Simulation summary

## grain-boundary Sc in bcc Mo, S3 (112)[1-10] symmetric tilt boundary, optimal segregation site, A = 0.73 nm² per solute atom
DFT (r2SCAN) results
distance from the Sc solute to the nearest Mo atom: 2.79 Å
Sc solute charge from Bader analysis: 1.38 e
Voronoi atomic volume of segregated Sc: 16.9 Å3